DFT results

crystal & symmetry & system & theory & result \\
\hline
CuAgScY(110) surface & P4mm, #99 & 11.9 Å slab & r²SCAN & near-Fermi-level density of states (DOS, window half-width ≈ 0.2 eV) 0.724 states/eV per atom \\
Sn3CuNi3(010) surface & Cm, #8 & 10.1 Å slab & MACE-MPA-0 (machine-learned potential) & surface energy γ 0.93 J/m^2 \\